Q: What does r²SCAN give for Rb2PdO2 in Immm?
A: The direction-averaged optical dielectric constant is 4.249 and the orientationally averaged refractive index in the long-wavelength limit is 2.061.

Q: What does r²SCAN give for Fr2AsOF5 in I4mm?
A: The direction-averaged optical dielectric constant is 2.169, the orientationally averaged refractive index in the long-wavelength limit is 1.473 and the linear birefringence (e-ray index minus o-ray index) is 0.002.

Q: What does PBEsol give for In2Ga3Al2P7 in R3m (remark: doubtful)?
A: The direction-averaged optical dielectric constant is 10.18, the lattice thermal conductivity (κ_xx + κ_yy + κ_zz)/3 at 300 K is 23.18 W/(m·K), the 300 K lattice thermal conductivity (LTC) transverse to the c axis is 27.77 W/(m·K), the c-axis κ_lat at 300 K is 14.01 W/(m·K), the orientation-averaged phonon thermal conductivity at 300 K for isotopically pure material is 23.54 W/(m·K) and the orientationally averaged refractive index in the long-wavelength limit is 3.191.

Task: estimate the PBEsol result for BaPO3 in R3m (remark: doubtful).
Answer: direction-averaged optical dielectric constant 3.211 and orientationally averaged refractive index in the long-wavelength limit 1.792